crystal	symmetry	case	functional	result
(110) brownmillerite Sr2MnGaO5 surface	-	terminated by a half layer of Mn over SrO	r2SCAN+U	average surface energy 1.15 J/m^2; offset of occupied surface levels above the VB edge 0.31 eV; half the trace of the mean surface stress tensor (tensile positive) 0.6 N/m
(110) Zn2SnGeP4 surface	I-4, no. 82	terminated by P over ZnGe and, on the other side, terminated by ZnSnP2 over P	r2SCAN	average surface energy 0.85 J/m^2; surface LUMO depth below the bulk conduction band minimum 0.67 eV; half the trace of the mean surface stress tensor (tensile positive) 0.6 N/m
beta1-Cu3Al	Fm-3m	(100) surface, ending in 2 Cu over CuAl and, on the other side, ending in CuAl over 2 Cu	r2SCAN	average surface energy 1.85 J/m^2; half the trace of the mean surface stress tensor (tensile positive) 2.3 N/m
(111) Nb3Al2N surface	P4132, no. 213	terminated by Al over Nb3N and, on the other side, terminated by 3 Al over 3 Nb	r2SCAN	average surface energy 2.30 J/m^2; half the trace of the mean surface stress tensor (tensile positive) 1.9 N/m
Pt3B	Imm2	(011) surface, ending in Pt over B and, on the other side, ending in Pt over Pt and B	r2SCAN	average surface energy 1.46 J/m^2; half the trace of the mean surface stress tensor (tensile positive) 2.5 N/m
(0001) La5Sb3Br surface	P63/mcm, no. 193	terminated by La3Sb3 over La2Br and, on the other side, terminated by La2Br over La3Sb3	r2SCAN+rVV10	average surface energy 0.93 J/m^2; half the trace of the mean surface stress tensor (tensile positive) 0.7 N/m
(0001) BaSrCuZn surface	R3m, no. 160	terminated by Ba over CuZn and, on the other side, terminated by Sr over CuZn	r2SCAN+rVV10	average surface energy 0.31 J/m^2; cleavage energy Ecl 38.2 meV/Å^2; half the trace of the mean surface stress tensor (tensile positive) -0.3 N/m
(10-11) Ba4YMn3O12 surface	R-3m, no. 166	terminated by Ba over O, 2 O, Ba, O and 2 O and, on the other side, terminated by Y over Ba	r2SCAN	average surface energy 1.12 J/m^2; half the trace of the mean surface stress tensor (tensile positive) 1.0 N/m
(0001) Zr5Pt3 surface	P63/mcm, no. 193	terminated by Zr3Pt3 over 2 Zr and, on the other side, terminated by 2 Zr over Zr3Pt3	r2SCAN	average surface energy 1.66 J/m^2; half the trace of the mean surface stress tensor (tensile positive) 1.9 N/m
(001) Ti6In2N surface	P4/mmm, no. 123	terminated by 2 Ti over TiIn and, on the other side, terminated by TiIn over Ti2N	r2SCAN	average surface energy 1.68 J/m^2; half the trace of the mean surface stress tensor (tensile positive) 1.8 N/m
(10-10) CuAuGa2O4 surface	P-6m2, no. 187	terminated by AuO2 over 2 Ga and, on the other side, terminated by CuO2 over 2 Ga	r2SCAN	average surface energy 0.89 J/m^2; offset of occupied surface levels above the VB edge 0.19 eV; half the trace of the mean surface stress tensor (tensile positive) 2.0 N/m
(100) Bi2IrO6 surface	Pc, no. 7	terminated by a half layer of O over Bi and, on the other side, terminated by a half layer of O over O and Ir	r2SCAN	average surface energy 1.04 J/m^2; half the trace of the mean surface stress tensor (tensile positive) -0.3 N/m
ScTiFe4	F-43m	(100) surface, ending in half a plane of Sc over 2 Fe	r2SCAN	average surface energy 2.42 J/m^2; half the trace of the mean surface stress tensor (tensile positive) 1.7 N/m
(102) Hf2ZrPtAu2Al3 surface	Amm2, no. 38	terminated by 2 Au over 2 Hf and, on the other side, terminated by PtAl over Zr	r2SCAN	average surface energy 1.83 J/m^2; half the trace of the mean surface stress tensor (tensile positive) 2.2 N/m
(110) LaMg11Ag surface	C2/m, no. 12	terminated by Mg over Mg and Mg3Ag and, on the other side, terminated by LaMg4 over Mg	r2SCAN	average surface energy 0.85 J/m^2; half the trace of the mean surface stress tensor (tensile positive) 0.4 N/m
(0001) NiFe5O8 surface	R-3m, no. 166	terminated by Ni over Fe and, on the other side, terminated by Fe over 4 O	r2SCAN	average surface energy 1.57 J/m^2; half the trace of the mean surface stress tensor (tensile positive) -1.9 N/m